Task: estimate the r2SCAN-L result for ordered MgGe0.5Si0.5 (No. 38).
Answer: density of states within about 0.2 eV of the Fermi energy 0.331 states/eV per atom

Task: estimate the PBEsol result for VSi5C6 (No. 156).
Answer: elastic stiffness c13 77.44 GPa, elastic stiffness c33 481.5 GPa, elastic stiffness c44 101.3 GPa, largest single-site spin moment (m_max) 0.439 μ_B, Hill-averaged Poisson ratio 0.229 and vL (polycrystal) 10.84 km s⁻¹

Task: estimate the r2SCAN result for AuGeP2 (No. 122).
Answer: ρ(300 K) 50 μΩ-cm

Q: What does PET-OMat-S (machine-learned potential) give for ordered In0.25Al0.75As0.25Sb0.75 (No. 8) (remark: without LO-TO splitting)?
A: The top zone-centre optical mode is 332 cm-1.